DFT results

[PET-MAD-S 1.6 (machine-learned potential)] rhombohedral PbCdSSe (space group No. 160): GH = 11.42 GPa, VRH-averaged elastic modulus E = 31.14 GPa, elastic stiffness constant C11 = 55.85 GPa, elastic stiffness constant C12 = 31.89 GPa, elastic stiffness constant C13 = 21.77 GPa, elastic stiffness constant C33 = 81.50 GPa
[MACE-MPA-0 (machine-learned potential)] orthorhombic barium lead zirconium oxide BaPbZr₂O₆ (space group No. 25): GH = 64.74 GPa, VRH-averaged elastic modulus E = 167.8 GPa
[MACE-MPA-0 (machine-learned potential)] orthorhombic IrPtGeSi (space group No. 31): GH = 73.39 GPa, VRH-averaged elastic modulus E = 195.2 GPa
[MACE-MPA-0 (machine-learned potential)] rhombohedral magnesium zinc tin oxide MgZnSn₂O₆ (space group No. 146): GH = 57.73 GPa, VRH-averaged elastic modulus E = 153.1 GPa, elastic stiffness constant C11 = 269.2 GPa, elastic stiffness constant C12 = 125.2 GPa, elastic stiffness constant C13 = 84.10 GPa, elastic stiffness constant C33 = 215.7 GPa